Calculated properties

PbZrO3 (lead zirconium oxide) [Pbam], Sr substituting for Zr (Sr_Zr), μi = μi(pure element) for every species / HSE06 (remark: a hybrid suits this metal reservoir poorly; not checked against measurements) / ΔHf (EF = E_VBM + Eg/2): 4.11 eV / equilibrium charge state for a mid-gap Fermi level: -2 e / defect formation energy at the valence band maximum (q = 0): 6.48 eV / defect formation energy at the valence band maximum (q = -2): 8.03 eV
amorphous In-Ga oxide (In:Ga = 2:1), O atom (bonded to 3 In and 1 Ga at 2.10 to 2.36 Å), defect-free, quenched sample 4 / r2SCAN with semicore states (remark: such values missed their lab check; a learned potential made the glass) / ¹⁷O quadrupole coupling C_Q (eQV_zz/h): 2.92 MHz
amorphous InGaZnO4 with 6.9 OH per nm², band of the Al-Cl stretch of Cl bonded to Al (one mode per cell) at the reacting site before the step O-H* + O-AlCl2* → (O)2AlCl* + HCl (earlier: AlCl3 monomer binds at O-H and loses Cl as HCl), 1.2 nm² cell / r2SCAN+rVV10 (remark: not checked against measurements; one small patch, and a learned potential made the glass; other bonds also changed, which the equation doesn't show) / out-of-plane IR intensity per cell: 44 km/mol
H2 adsorbed on a Rh(111) slab already carrying 2.5 Me-amd per nm², 1.57 nm² cell, Me-amd: N,N'-dimethylacetamidinate / r2SCAN+rVV10//rev-vdW-DF2 (remark: the same calculation in rev-vdW-DF2 missed its lab check on clean surfaces; it may split as it lands; the slab's lower magnetic state isn't used) / adsorption energy (negative values indicate binding): -0.53 eV
NH2 on Ir(111) precovered with C5HF6O2 (hfac) at 1.9 per nm², 1.61 nm² cell, hfac: hexafluoroacetylacetonate / rev-vdW-DF2 (remark: the layer rearranges into a higher form than its reference, and a lower one may exist) / minimum bond length from adsorbed-species nitrogen to surface iridium: 2.09 angstrom / N–H bond length in the adsorbate: 1.03 angstrom
θ-Al2O3 [C2/m], vacancy of O, on the O site with 3 Al neighbours at a mean 1.79 Å, net spin 0 μB at charge 0 and 1 μB at charge -1 / HSE06 + one-dimensional multiphonon theory (remark: such values missed their lab check badly, and real capture can be far faster) / electron trapping cross-section at 300 K, direct multiphonon mechanism, trap charge 0 before capture: 1.9e-18 cm² / electron trapping cross-section at 150 K, direct multiphonon mechanism, trap charge 0 before capture: 1.2e-19 cm² / electron trapping cross-section at 450 K, direct multiphonon mechanism, trap charge 0 before capture: 1.3e-17 cm² / direct multiphonon rate coefficient for electron capture at T = 300 K into the defect with initial charge q = 0: 3.5e-11 cm³/s / activation energy of the electron capture cross-section near 300 K, charge state 0: 0.13 eV
Nb self-diffusion along the Σ5 (210)[001] symmetric tilt grain boundary in bcc Nb / RPBE (remark: the same calculation in r2SCAN missed its lab check) / Arrhenius activation energy for diffusion along [001], including any point-defect formation term: 0.65 eV
monoclinic ZrO2(010) between TiN(001) electrodes with 5.5 more O per nm², added F atom (bonded to 5 Ti at 2.12 to 2.54 Å; 2.4 Å into the electrode from the electrode's outer plane) at interstitial F (2.4 Å into the electrode from the electrode's outer plane) in a stack / PBEsol ΔSCF on r2SCAN geometries (remark: atoms' shifts narrowly missed their lab check; one small model of the interface; includes a wider rearrangement of the stack; atoms move off their sites) / F 1s XPS peak position in binding energy (EF = 0, calibrated to one measured peak): 685.72 eV